DFT results

| crystal | space group | system | theory | remark | result |
|---|---|---|---|---|---|
| amorphous In-Ga-Zn oxide (In:Ga:Zn = 1:3:2) | - | Ga atom (bonded to 4 O; 3.55 Å from the defect) at interstitial H (charge -1; as a hydroxyl; nearest metals Zn at 2.4 Å, Zn at 2.4 Å, Zn at 2.4 Å, Ga at 2.6 Å and In at 2.7 Å) | DFT (r2SCAN) | such values missed their lab check; a learned potential made the glass; metals trap two of the electrons, and in HSE06 such forms are almost never as stable as charge +1; includes a lasting rearrangement of the glass | NQCC C_Q for Ga-71 -20.7 MHz; EFG asymmetry parameter η 0.21 |
| Ru at the Σ9 (221)[1-10] symmetric tilt grain boundary in fcc Rh | - | substituting for Rh, 4.62 solute atoms per nm² | LAK + Landauer transport | the same calculation in r2SCAN missed its lab check on pure metals' clean boundaries; may not be converged | ΔRA relative to the clean boundary 0.076 fΩ m²; AR 0.472 fΩ m²; electron reflection coefficient R (mean) 51.8 %; conductance per area from the Landauer formula 1.098 ×10¹⁵ S/m² |
| rhombohedral perovskite LaAlO3 | - | Sb on the Al site, ground-state configuration in each charge state | DD-r2SCAN | rough, as the host's stress is far from linear; not checked against measurements | V_rel (q = 0) 23.1 Å3; slope of the defect formation energy versus biaxial strain in the (001) plane (tensile positive) for charge state 0 -693 meV/%; strain derivative of the defect formation energy under uniaxial tension along [100], charge state 0 -163 meV/% |
| clean (100) surface of silicon with p(2×2) ordering of buckled dimers | - | surface Si atom (bonded to 3 Si, and to N of the adsorbate; 0.2 Å below the adsorbate-free surface's top heavy atom) beside reacted Ta(NtBu)(NEt2)3 (split into C12H29N3Ta (on Si) and C4H10N (on Si)), coverage = 0.42/nm2 | r2SCAN on r2SCAN+rVV10 geometries | other products may be lower | ground-state Bader charge of Si 0.91 e; QTAIM charge of Si in the presence of the core hole, including the hole's charge -0.19 e |
| a-GaZnO (Ga:Zn = 1:5) | - | Zn atom (with a share of the trapped electrons; neighbours O at 2.02, 2.03 and 2.11 Å; nearest metal Zn at 2.51 Å; 1.54 Å from the defect) at an O vacancy (charge 0; the missing O was bonded to 1 Ga and 3 Zn; nearest metals Zn at 1.5 Å, Zn at 1.6 Å, Zn at 1.6 Å, Ga at 2.6 Å and Zn at 3.2 Å) | LAK ΔSCF on r2SCAN geometries | not checked against measurements; a learned potential made the glass | XPS chemical shift ΔE_b of the Zn 2p level relative to its mean in the defect-free film 0.04 eV |
| surface reaction CH3C(C)CH* → CH2C(C)CH* + H* over θ-CuAl2(101) (Al/Cu termination) | - | - | r2SCAN+rVV10//rev-vdW-DF2 | the same calculation in rev-vdW-DF2 missed its lab check | activation barrier relative to the adsorbed reactant 1.44 eV |
| reaction Ti(N(CH3)2)3(Cp)* → Ti(N(CH3)2)2(Cp)* + N(CH3)2* on Si-terminated C54-TiSi2(111) precovered with 8.8 Si per nm² | - | lateral cell area: 1.82 nm² | rev-vdW-DF2 | the surface itself rearranges; the search may have missed a lower arrangement of the layer | Ti-N bond length in the transition state (breaking bond) 3.06 Å; imaginary frequency of the transition state (magnitude, rigid slab) 31 cm^-1; net adsorbate charge at the transition state from Bader analysis -0.19 e; E_ZPE(TS) − E_ZPE(IS) -0.03 eV |
| protonolysis reaction SiBr2I2(g) + HI(g) → SiBrI3(g) + HBr(g) | - | - | r2SCAN-D4//ωB97X-D3(BJ) | - | heat of reaction ΔH at 298 K 10.4 kJ mol⁻¹ |
| β-Ga2O3 | C2/m | S on the O site next to Mg on the Ga site, +3 charge state, on 6-fold gallium and 3-fold oxygen sites, in C1 symmetry | RPBE at r2SCAN's lattice | - | average S–O bond length over 2 bonds to the defect S 1.621 Å |
| fluorine-terminated m-ZrO2(-111) with a F surface density of 18.0 nm⁻² | - | reaction Zr* + 4 F* + 2 CF3COOH(g) → Zr vacancy + ZrF2(CF3COO)2(g) + 2 HF(g) at a top Zr atom (originally bonded to 6 F; already out on the surface, 6.4 Å from its lattice site), after surface restructuring, in a cell of 1.33 nm² | rev-vdW-DF2//r2SCAN+rVV10 | r2SCAN+rVV10 missed its lab check on which materials etch; the surface has many rebuilt forms, and lower ones may exist; the surface is metastable, as it has a lower form | total reaction energy per atom removed 2.58 eV |
| HfF4 (100) surface | - | ligand transfer F* + In(CH3)3 → CH3* + InF(CH3)2, which hands CH3 to a top Hf atom (originally bonded to 6 F), A = 1.52 nm² per surface cell | r2SCAN+rVV10 | - | product-state length of the new C-Hf bond 2.16 Å |
| reaction Al(iPr-amd)* → Al* + iPr-amd* on Al-terminated Ni2Al3(10-11) | - | iPr-amd: N,N'-diisopropylacetamidinate | optB88-vdW//rev-vdW-DF2 | the same calculation in rev-vdW-DF2 missed its lab check; DFT didn't follow the whole path | activation barrier relative to the adsorbed reactant 0.88 eV |